Crystal, Space group, System, Method, Remark, Result
Ga-Zn-O in the amorphous phase (Ga:Zn at. ratio 1:1), -, "O atom (bonded to 1 Ga and 2 Zn; 3.76 Å from the defect) at interstitial H (charge +1; as a hydroxyl; nearest metals Ga at 2.4 Å, Zn at 2.7 Å, Ga at 2.8 Å, Zn at 2.8 Å and Ga at 3.4 Å)", DFT (r2SCAN), "not checked against measurements; a learned potential made the glass; without the cell's charged background, about 0.2 eV higher per unit of positive charge; with the core hole its sign may differ", "O 1s binding energy shift without final-state effects, relative to the O average in the defect-free film 0.04 eV; O 1s BE shift (initial state only, same atom, defective minus pristine) 0.10 eV"
Ga-Zn-O in the amorphous phase (Ga:Zn at. ratio 5:1), -, O atom (of those within 4 Å) whose 1s level changes most at an O vacancy (charge +2), LAK on r2SCAN geometries, such values missed their lab check; a learned potential made the glass; some sites include a lasting rearrangement of the glass, ¹⁷O C_Q magnitude (mean of the 5 sites with 3 Ga and 1 Zn neighbors) 2.96 MHz
reaction Ir(EtCp)(cod)* + O* → Ir(EtCp)* + cyclo[CH(O)CH2CH2CHCHCH2CH2CH]* on Ir(211), -, "cod: 1,5-cyclooctadiene", RPBE//rev-vdW-DF2, "an adsorbate's ring lies on the surface, and has nearly left its metal; the barrier may be far too high, as the path may not begin at the reactant's lowest pose; only an estimate, as no saddle converged", activation energy Ea (reference: reactants adsorbed separately) 2.61 eV
m-HfO2(-111) surface without adsorbates, -, "band of the antisymmetric Mo-F stretch of F bonded to Hf and Mo (one mode per cell) at the reacting site after the step MoF6 → MoF5* + F*, 1.3 nm² cell", DFT (PBEsol), "not checked against measurements; other bonds also changed, which the equation doesn't show; the product may have lower forms; less sure, as it couples to atoms that were held", IR intensity per cell with the field normal to the surface 1.2 km/mol
ZrSiO4 in non-crystalline form, -, "reaction Zr-O + NH3 → Zr-NH2 + H-O of one molecule with one Zr-O bond, at one 1.99 Å bond picked as typical, with the attacked Zr bonded to 6 O, and the leaving O to 3 Zr at angles of 107° and 119° to the bond", r2SCAN+rVV10, a learned potential made the glass; other bonds change too; the attacked bond doesn't fully break, "zero-point energy (ZPE) contribution to the transition state energy, referenced to the isolated molecule and the empty glass 0.01 eV; zero-point energy correction to the reaction energy (relative to the free gas and the empty glass) 0.14 eV"
tantalum phosphide (TaP), I41md, "suspended (001)-oriented film, 2.85 nm in thickness,, 20 atomic layers, unlike faces with the top one Ta-terminated, 300 K, current along the more conductive in-plane <100> axis, by projection on atomic spheres", DFT (r2SCAN), "magnetic here, unlike the bulk, perhaps spuriously; functionals differ widely on its moments", "layer-resolved ballistic conductance fraction (layer 7 from the top, Ta plane) 4.3 %; layer-resolved ballistic conductance fraction (layer 8 from the top, P plane) 0.5 %; layer-resolved ballistic conductance fraction (layer 9 from the top, Ta plane) 3.2 %; layer-resolved ballistic conductance fraction (layer 10 from the top, P plane) 0.4 %; layer-resolved ballistic conductance fraction (layer 11 from the top, Ta plane) 3.2 %; layer-resolved ballistic conductance fraction (layer 12 from the top, P plane) 0.4 %"
HI* → H* + I* on CH3-precovered Ru(0001) (6.9 CH3/nm²), -, 1.02 nm² cell, optB88-vdW//rev-vdW-DF2, the same calculation in rev-vdW-DF2 missed its lab check on clean surfaces' barriers; the saddle has no imaginary mode on a rigid slab; the saddle is mainly another motion than the bond's breaking, energy barrier for the surface reaction from the adsorbed initial state 0.16 eV; reverse activation energy relative to the separately adsorbed products 2.27 eV
am-In2O3, -, "In atom (bonded to 6 O; 2.60 Å from the defect) at interstitial H (charge -1; as a hydroxyl; nearest metals In at 2.5 Å, In at 2.6 Å, In at 2.8 Å, In at 2.9 Å and In at 3.3 Å)", DFT (r2SCAN), "not checked against measurements; a learned potential made the glass; it may ionize in a larger cell; metals trap two of the electrons, and in HSE06 such forms are almost never as stable as charge +1; without the cell's charged background, about 0.2 eV higher per unit of positive charge; with the core hole its sign may differ", "In 1s binding energy shift without final-state effects, relative to the In average in the defect-free film -0.51 eV; In 1s BE shift (initial state only, same atom, defective minus pristine) -0.14 eV"
bare h-La2O3(0001), -, "band of the rock of CH3 bonded to Si (the higher in wavenumber of 2 such; 2 modes per cell) at the reacting site after the step SiMe3(NMe2) → SiMe3* + NMe2*, 1.2 nm² cell", DFT (PBEsol), not checked against measurements; the product may have lower forms, IR intensity per cell with the field normal to the surface 0.7 km/mol
"single hydrogen atom at an oxygen vacancy site in amorphous Ga-Sn-Zn oxide, cation ratio Ga:Sn:Zn = 1:2:4", -, mean over sites, DFT (r2SCAN), a learned potential made the glass; not checked against measurements, "H incorporation energy per atom in the vacancy, referenced to H2 gas, charge 0 when empty and +1 when filled, Fermi level at the CBM (negative is favorable) -0.62 eV; H incorporation energy per atom in the vacancy, referenced to H2 gas, charge +2 when empty and +1 when filled, Fermi level at the CBM (negative is favorable) -0.69 eV"
am-Ga2O3, -, "O atom (bonded to 3 Ga; 3.76 Å from the defect) at an O vacancy holding one H (charge +1; as H on metal; the missing O was bonded to 3 Ga; nearest metals Ga at 1.8 Å, Ga at 2.2 Å, Ga at 2.3 Å, Ga at 3.1 Å and Ga at 3.6 Å)", DFT (r2SCAN), "not checked against measurements; a learned potential made the glass; without the cell's charged background, about 0.2 eV higher per unit of positive charge; with the core hole its sign may differ", "O 1s binding energy shift without final-state effects, relative to the O average in the defect-free film 0.08 eV; O 1s BE shift (initial state only, same atom, defective minus pristine) 0.07 eV"
gas-phase ion-pair formation e⁻ + AlCl2(hmds) → AlCl(hmds)⁺ (rearranged) + Cl⁻ + e⁻, -, hmds: bis(trimethylsilyl)amido, PBE0-D3(BJ)//ωB97X-D3(BJ), not checked against measurements, "Eth (thermochemical, 0 K) 7.44 eV"